First-principles data

When a neutral Ba vacancy in ThCr2Si2-type BaPd2As2 (I4/mmm) (25-atom cell) is calculated with DFT (PBE), the density of states within about 0.4 eV of the Fermi energy is 0.566 states/eV per atom.